DFT results

Crystal  Functional  Remark  Migration barrier of the pair of substitutional Cl and a vacancy on Ru sites [eV]  Migration barrier of the Cl interstitial or interstitialcy [eV]
Cl diffusion in bulk Ru  DFT (PBEsol)  the same calculation in r2SCAN missed its lab check  2.86  0.96